Simulation summary

Ti$_2$NiPtSi$_2$ (P-4m2) / PET-OMat-S (machine-learned potential) / mixing energy relative to TiNiSi and TiPtSi in the F-43m structure: 10.58 meV per atom